Calculated properties

Crystal	Symmetry	System	Theory	Remark	Result
monolayer MoS2 with 2.9 F per nm² adsorbed	-	surface area of 1.40 nm² per cell	r2SCAN+rVV10	a rebuilt layer, which a real surface needn't reach; its electronic state is in doubt	shift of the vacuum level from the unmodified surface, relative to the potential deep in the slab 0.17 eV
Mn5Si3-type Zr5Si3	P6_3/mcm	r2SCAN-relaxed structure	r2SCAN + Boltzmann transport with a constant mean free path	this method missed its lab check; a component's sign depends on the scattering that is assumed; the bands' parts of the mean Hall coefficient nearly cancel, so unequal scattering could change even its sign	low-field ordinary Hall constant at 295 K for a field applied along the a direction (positive if hole-like) -1.28 ×10⁻¹⁰ m³/C; ordinary weak-field Hall coefficient at 295 K with the field along the c axis (negative for electron-like carriers) 3.45 ×10⁻¹⁰ m³/C; ordinary ⟨RH⟩ (295 K, B → 0, orientation average) 0.292 ×10⁻¹⁰ m³/C